First-principles data

C8H8Br4 [P21/c], +2.25% biaxial strain in the (001) plane, other dimensions held by TPSSh → theoretical smallest direct gap 4.378 eV
Ga2AlNAs2 [No. 164] by WC → density of states within about 0.2 eV of the Fermi level 0.351 states/eV per atom